We ran r2SCAN on an O atom (bonded to 2 Ga and 1 Zn; 3.91 Å from the defect) at an O vacancy (charge 0; the missing O was bonded to 2 In and 1 Ga; nearest metals In at 1.4 Å, Ga at 1.7 Å, In at 2.2 Å, Ga at 3.7 Å and Ga at 3.7 Å) in non-crystalline InGaZnO4 (remark: not checked against measurements; a learned potential made the glass; with the core hole its sign may differ) and found that its initial-state ΔBE(O 1s) vs. the O mean in the defect-free film is -0.13 eV and its O 1s binding energy shift in the initial-state approximation, relative to the same atom without the defect is 0.10 eV.